Crystal, Case, Theory, Remark, Result
3-atom In cluster on the TiN(111) surface terminated with a monolayer of O substituting for the next N layer, "most stable structure located, not reacted with the substrate", r2SCAN+rVV10, this method missed its lab check; an idealized termination, "Eb/n relative to isolated adatoms (positive = attractive) -0.18 eV; ΔE for detaching one adatom to infinite separation on the surface -0.31 eV; E_bind per atom, free-atom reference (positive = stable) 2.58 eV"
adsorbed Ni cluster of size n = 3 on Si(111) whose top Si atoms each carry one H, "minimum-energy geometry found, adsorbate–surface reaction allowed", rev-vdW-DF2, "the same calculation in r2SCAN+rVV10 missed its lab check; an atom lies within the surface; includes the cost of raising sunken adatoms to the surface; it reacts with the surface, and a lower structure may well be missing", Eb/n relative to isolated adatoms (positive = attractive) 0.06 eV
cluster of 2 rhodium atoms on the (101) face of α-cristobalite SiO2 bearing 4.9 silicon-bound CH3 groups per square nanometer, "most stable structure located, not reacted with the substrate", rev-vdW-DF2, the same calculation in r2SCAN+rVV10 missed its lab check; an atom lies within the surface; rests on an intact structure that is metastable against reacting with the surface, Eb/n relative to isolated adatoms (positive = attractive) 0.45 eV; ΔE for detaching one adatom to infinite separation on the surface 0.89 eV